Calculated properties

amorphous InGaZnO₄ (a-InGaZnO₄), O atom (of a hydroxyl; neighbours Ga at 1.88 Å (which has 4 O), Zn at 2.10 Å (5 O), Zn at 2.23 Å (5 O); H at 0.973 Å; 0.97 Å from the defect) at interstitial H (charge +1; as a hydroxyl; nearest metals Ga at 2.4 Å, Zn at 2.5 Å, Zn at 2.7 Å, Zn at 2.8 Å and Ga at 2.9 Å) by HSE06 on r²SCAN geometries (remark: such values missed their lab check; a learned potential made the glass; includes a lasting rearrangement of the glass) -> quadrupole coupling C_Q of ¹⁷O -6.13 MHz, field-gradient asymmetry η 0.85